Q: What does HSE give for In2Al2SbAs3 in P-4m2 (+1.5% uniaxial strain along [001])?
A: The minimum optical phonon frequency ω$_{min}$ at the Γ point (imaginary modes negative) is 41.88 1/cm.

Q: What does MACE-MPA-0 (machine-learned potential) give for In3GaP3As in Cm?
A: The minimum optical phonon frequency ω$_{min}$ at the Γ point (imaginary modes negative) is 55.19 1/cm.